Calculated properties

Compound, Symmetry, System, Theory, Result
Ir, Fm-3m, "(100) cleavage through a layer of interstitial H, 13.54 H per nm² or 1 per primitive cell of the plane, neutral cell, cut between atomic planes 1.92 Å apart", r²SCAN, rigid decohesion energy at an opening of 0.25 Å 0.261 J/m²; rigid decohesion energy at an opening of 0.45 Å 0.674 J/m²; rigid decohesion energy at an opening of 0.65 Å 1.086 J/m²; rigid decohesion energy at an opening of 0.9 Å 1.502 J/m²; rigid decohesion energy at an opening of 1.4 Å 1.980 J/m²; rigid decohesion energy at an opening of 2.2 Å 2.268 J/m²
Cu, Fm-3m, "cleavage through a sheet of interstitial B in the (100) plane, 3.92 B per nm² or 1 per 4 primitive cells of the plane, neutral cell, cut between atomic planes 1.79 Å apart", r²SCAN, "rigid decohesion energy at an opening of 2.2 Å 2.847 J/m²; ideal work of separation (rigid, fully separated) 3.106 J/m²"